Crystal & Symmetry & Case & Theory & Remark & Result & experimental value \\
\hline
V$_5$Cr$_4$Ru & P4/mmm & - & DFT-r2SCAN & - & ρ$_{calc}$ 7.31 g/cm^3; energy above the convex hull of competing phases 53 meV/atom; E$_{coh}$ per atom 4.46 eV per atom; D(E$_F$) 0.69 per eV per atom & - \\
α-cadmium sulfate & - & - & DFT-r2SCAN & - & ρ$_{calc}$ 4.71 g/cm^3; energy above the convex hull of competing phases -92 meV/atom; E$_{coh}$ per atom 4.10 eV per atom & density 4.69 g/cm³ (orthorhombic, 298 K) \\
hexagonal NiTe & - & - & DFT-r2SCAN & - & G-modulus 35 GPa; E-modulus 85 GPa & - \\
CNS2F5 & P-1 & (01-1) surface & r2SCAN+rVV10 & - & surface energy per unit area 0.10 J m-2 & - \\
L12 LuPt3 & Pm-3m & - & DFT-r2SCAN & - & formation energy from the elements -1.12 eV per atom & - \\
Co$_2$MnSn(3 3 1) surface & F$\bar{4}$3m & - & DFT-r2SCAN & - & surface energy per unit area 1.18 J m-2 & - \\
MnTi2S6 & P-3m1 & - & DFT-r2SCAN & - & cell volume per atom 19.9 Å³ per atom & - \\
Sc5ZrCu4 & P4/mmm & - & DFT-r2SCAN & the magnetic order is undecided & magnetic moment per atom 0.00 μB per atom & - \\